First-principles data

Task: estimate the r²SCAN result for the (1 0 0) La5NS4 surface [I4/mmm] (film thickness 8.1 Å) (remark: doubtful).
Answer: DOS near E_F (about ±0.2 eV) 0.478 states/eV per atom

Q: What does r2SCAN+SOC give for the (1 1 0) Zn5Ir4 surface [I4/mmm] (film thickness 22.5 Å)?
A: The theoretical energy band gap is 0.00 eV.

Task: estimate the r2SCAN+SOC result for the (0 0 1) MoW5V6 surface [Immm] (film thickness 19.3 Å).
Answer: work function Φ 4.88 eV

Task: estimate the HSE06 result for Fe4NbHf5 [P4/mmm].
Answer: DOS near E_F (about ±0.2 eV) 0.268 states/eV per atom